SiN2 (Pa-3, No. 205), (001) in-plane biaxial strain of -2.4% / GGA-PBEsol / cell volume per atom: 7.0 A^3/atom
MgHgTe2 (P3m1, No. 156) / GGA-PBEsol / bulk modulus B_0: 39 GPa
RbO2Cl (Cmcm), on the lattice of CsO2Cl / r²SCAN / mean nearest-neighbor separation: 1.966 Å / mean distance between the rubidium site and the 8 closest atoms: 3.212 Å
NaLuSb2O6 (R3, No. 146) / WC (remark: doubtful: it relaxed to a cell whose proportions differ from the given one's by over 8%) / calculated VBM–CBM gap: 1.23 eV
HgPbZn3S3Te2 (Cm, No. 8) / vdW-DF-cx (remark: doubtful: it includes the strain energy of another functional's geometry) / heat of formation: -0.42 eV per atom
Rb3LaBr6 (R-3, No. 148) / GGA-PBEsol / cell volume per atom: 42.8 A^3/atom
HfZr2PbO8 (I-42m, No. 121), under 5 GPa pressure / HSE / calculated VBM–CBM gap: 3.66 eV
SrMgLa2 (Fm-3m, No. 225) / GGA-PBEsol / lowest zone-center optical phonon frequency (negative if imaginary): 88.83 cm⁻¹ / dimensionless electron–phonon coupling λ_el-ph: 0.822 / average distance an electron travels between collisions at room temperature: 1.731 nm
Hg4SSe2Te (P-4m2) / r2SCAN+D4 / heat of formation: -0.22 eV per atom
In2S3 (R-3m, No. 166) / rVV10 (remark: doubtful: it relaxed to a cell whose proportions differ from the given one's by over 8%) / calculated smallest direct gap: 0.867 eV [lab value: In2S3 (β, I41/amd): smallest direct gap 2.03 eV (300 K, optical)]
ZrTiV10 (C2/m, No. 12) / r²SCAN / mass density: 6.252 g/cc / mean nearest-neighbor separation: 2.516 Å / unit-cell parameter a: 8.862 Å / b: 6.109 Å / c-axis length: 6.741 Å / β (conventional cell): 109.3 °
BaAuZnGe2 (I4mm, No. 107) / HSEsol+SOC / cell volume per atom: 21.8 A^3/atom